First-principles data

| Formula | System | Method | Remark | Result |
|---|---|---|---|---|
| hydroxylated (-111) face of monoclinic-phase ZrO2 bearing 4.5 bridging OH groups per square nanometer | surface Zr atom (bonded to 6 O, and to B of the adsorbate; 1.5 Å below the adsorbate-free surface's top heavy atom) beside reacted B2H6 (rearranged), adsorbed at an areal density of 0.75/nm² | r²SCAN ΔSCF on r²SCAN+rVV10 geometries | its lab check passed, but had no case like this; other products may be lower; less sure for a transition metal in a compound | core-level Zr 3d5/2 binding-energy shift (relative to the substrate's own line) 0.29 eV; initial-state part of the Zr 3d5/2 shift (relative to the substrate's own line) 0.23 eV; final-state (screening) part of the Zr 3d5/2 shift (relative to the substrate's own line) 0.06 eV |
| CHF2CF⁺ + F + 2e⁻ channel in electron ionization of gaseous CHF2CF2 | parent molecule: 1,1,2,2-tetrafluoroethyl radical | B2GP-PLYP-D3(BJ)//ωB97X-D3(BJ) | not checked against measurements | thermochemical threshold energy at 0 K 14.75 eV |